PBEsol run on Cs4Fe2O5 in C2/c, Ge substituting for Fe, 1 in 8 (remark: not the ground state) finished: net spin moment of the cell = 34 μB, largest spin moment on one atom = 3.520 μB